First-principles data

gaseous BCl2(Me-amd), name: dichloro(N,N'-dimethylacetamidinato)borane / CCSD(T)//ωB97X-D3(BJ) (remark: not checked against measurements) / VIE 8.77 eV / adiabatic IP 8.38 eV / adiabatic electron affinity 0.13 eV / vertical detachment energy of the anion 1.46 eV
MgZnO2 (Pmc21) with Ga on 3.12% of the Mg sites (6.6×10²⁰ cm⁻³), ordered alloy, periodic array of neutral dopants, at the undoped r2SCAN lattice / DFT (r2SCAN) (remark: not checked against measurements) / spin–orbit coupling (SOC) contribution to the Fermi level position above the conduction band bottom for rigid-band filling of the pure host to the same electron density 0.000 eV
gaseous IrFCl, name: chlorofluoroiridium / binary-encounter-Bethe (BEB) theory on G0W0 levels//ωB97X-D3(BJ) (remark: not checked against measurements) / k_iz (Maxwellian, T_e = 2 eV) 1.8e-16 m³/s / k_iz (Maxwellian, T_e = 3 eV) 1.7e-15 m³/s / k_iz (Maxwellian, T_e = 5 eV) 1.2e-14 m³/s / k_iz (Maxwellian, T_e = 10 eV) 6.6e-14 m³/s
gaseous Ru(acac)(cod), name: (acetylacetonato)(1,5-cyclooctadiene)ruthenium / G0W0@ωB97X-D3(BJ)//ωB97X-D3(BJ) (remark: not checked against measurements) / electron binding energy of occupied level 7, numbered downward from the highest with degenerate levels taken together 8.3 eV / electron binding energy of occupied level 8, numbered downward from the highest with degenerate levels taken together 8.8 eV / electron binding energy of occupied level 9, numbered downward from the highest with degenerate levels taken together 8.9 eV / electron binding energy of occupied level 10, numbered downward from the highest with degenerate levels taken together 9.0 eV / electron binding energy of occupied level 11, numbered downward from the highest with degenerate levels taken together 9.2 eV / electron binding energy of occupied level 12, numbered downward from the highest with degenerate levels taken together 10.3 eV
clean (100) facet of TiC, ordered monolayer of the thiol C4H10S (R-SH → RS* + ½ H2, R = butyl), grafting density 4.29 molecules/nm², 2 per simulation cell / rev-vdW-DF2 (remark: this kind of calculation missed its lab check; such tilts were far too large) / average chain tilt angle with respect to the surface normal 27.5 °
α-cristobalite SiO2(101) with a single-silanol density of 4.9 nm⁻², band of the Si-O stretch of O bonded to Hf and Si (one mode per cell) at the reacting site after the step Hf-O-H* + InMe3 → Hf-O-InMe2* + CH4 (earlier: HfCl4 binds at O-H and loses Cl as HCl, then H2O replaces the grafted group's Cl with OH, releasing HCl (three times)), cell area 1.6 nm² / rev-vdW-DF2 (remark: the product may have lower forms) / avg. bond length (stretching bonds) 1.621 Å
amorphous In-Zn-O with In:Zn = 1:2, O atom (bonded to 2 In and 2 Zn; 2.83 Å from the defect) (the higher in coupling of 2 such) at an O vacancy holding one H (charge -1; as H on metal; the missing O was bonded to 1 In and 3 Zn; nearest metals Zn at 1.9 Å, Zn at 2.1 Å, In at 2.3 Å, Zn at 2.4 Å and Zn at 2.8 Å) / LAK on r2SCAN geometries (remark: such values missed their lab check; a learned potential made the glass; it may ionize in a larger cell; metals trap two of the electrons, and in HSE06 such forms are almost never as stable as charge +1) / ¹⁷O C_Q 2.60 MHz
amorphous In-Zn-O with In:Zn = 1:3, Zn atom (bonded to 4 O; 2.90 Å from the defect) at interstitial H (charge -1; as a hydroxyl; nearest metals Zn at 2.4 Å, Zn at 2.9 Å, In at 2.9 Å, Zn at 2.9 Å and In at 3.0 Å) / DFT (r2SCAN) (remark: not checked against measurements; a learned potential made the glass; it may ionize in a larger cell; metals trap two of the electrons, and in HSE06 such forms are almost never as stable as charge +1; includes a lasting rearrangement of the glass; without the cell's charged background, about 0.2 eV higher per unit of positive charge; with the core hole its sign may differ) / initial-state contribution to the Zn 1s binding energy shift from the average over Zn atoms in the defect-free film 0.16 eV / Zn 1s binding energy shift in the initial-state approximation, relative to the same atom without the defect 0.24 eV
Co [P63/mmc], (0001) cleavage through a layer of substitutional Ta on Co sites, 4.78 Ta atoms/nm² (1 per 4 primitive surface cells), charge-neutral supercell, cleaved between atomic layers 1.98 Å apart / r2SCAN+rVV10 on rescaled PBEsol geometries (remark: not checked against measurements) / change in unrelaxed cleavage energy per Ta atom with respect to the pristine crystal 0.10 eV / ideal cleavage strength (rigid separation, estimated at the opening where the PBEsol stress peaks) 35.7 GPa / relative change in peak traction with respect to the pure crystal, estimated at the PBEsol peak opening -3.1 %
gas-phase reaction of Si(CH3)3(N(CH3)2) with CH3CH2OH giving Si(CH3)3(OCH2CH3) and HN(CH3)2 / ωB97X-D3(BJ) / activation entropy at 298 K and 1 bar relative to the separated reactants on the singlet surface -190.5 J/(mol K) / zero-point energy correction to the activation enthalpy from separated reactants (singlet pathway) 1.0 kJ/mol
aqueous [Cr(C2H3N3)2(H2O)4]³⁺, octahedral, quartet, ligand bound by 2 ring N, protonated at ring N ×2; ligand, in any protonation state: 1,2,4-triazole / B3LYP-D4/C-PCM with no outer waters / O–H distance for the bond involving the most positive hydrogen atom 0.974 Å / E_ZPE 594.8 kJ/mol / Cr coordination number 6
gas-phase reaction CoCp(CO)2 + SiF(OSiH3)3 → CoF(CO)2 + Si(OSiH3)3(cyclo[CHCHCHCHCH]), second reactant: a molecular model of a fluoride; surface modeled: silica / PW6B95-D3(BJ)//ωB97X-D3(BJ) (remark: not checked against measurements; another of the model's groups binds in the highest saddle, which may lie too low) / enthalpy change from the isolated reactants to the transition state of step 1 of 2 on the S = 1 surface at 298 K 147.8 kJ/mol
4H-SiC [P63mc], S-Ga pair (S_C–Ga_Si), charge-state-specific ground-state geometry / DFT (r2SCAN) (remark: not checked against measurements) / relaxation volume in charge state 0 14.1 Å³ / formation energy sensitivity to equibiaxial tensile strain in the (001) plane for the defect with charge 0, ∂E_form/∂ε -398 meV/% / rate of change of the formation energy with uniaxial-stress tensile strain along [100], q = 0, lowest value over orientations -164 meV/% / strain derivative of the defect formation energy for uniaxial stress along [100] (tensile strain positive), charge state 0, maximum over defect orientations -150 meV/%
beta-Si3N4, Ir at an interstitial site (Ir_i), charge +3, atom: Ir with 6 N at 2.27 Å and 6 Si at 2.84 Å, part of the defect / r2SCAN ΔSCF (remark: such values missed their lab check, which had only other elements; the frozen core may make Ir's shifts too large; less sure, as charge may have moved towards the hole) / ΔE_B(Ir 4f) relative to Ir_i (q = -3) 7.02 eV / final-state contribution to the Ir 4f core-level shift relative to interstitial Ir in charge state -3 -0.42 eV
second saddle point on the path by which F⁻ cleaves the Ga–N bond of the GaN model compound Ga(OH)F(H2O)-NHGa(OH)2(H2O) in water, 3 further explicit waters, etchant at 1 mol/L, a path on which the metal first binds the new group; at this point: Ga-N breaks / ωB97M-V/SMD//B3LYP-D4 / Wiberg bond order (WBO) of the gallium–nitrogen bond to the leaving group 0.11 / q_IAO(central Ga) 1.41 e / charge of the departing N atom in the intrinsic atomic orbital basis -0.99 e
grain boundary diffusion of F along the Σ5 (310)[001] symmetric tilt grain boundary in fcc Cu / DFT (r2SCAN) (remark: this method missed its lab check) / energy penalty for substitutional occupancy by F relative to its most stable state there 0.00 eV / energy of the F–vacancy complex on Cu sites above the most stable F configuration there 0.49 eV / interstitial F energy relative to the most stable F site there 0.19 eV